We ran rev-vdW-DF2 on HCO on the Al/Co-terminated (110) surface of CoAl and found that its net charge of the adsorbed species by Bader analysis is -1.09 e, its ΔWF on adsorption, 0.91 nm² per adsorbate is -0.10 eV and its harmonic ν_max of the adsorbate is 2900 cm-1.

We ran PBE0-D3(BJ) on gaseous Y(NEt2)3 and found that its Y-N bond length (central atom to ligand) is 2.173 Å, its IAO atomic charge at the Y centre is 1.18 e and its central-atom Y charge from Bader charge analysis is 2.09 e.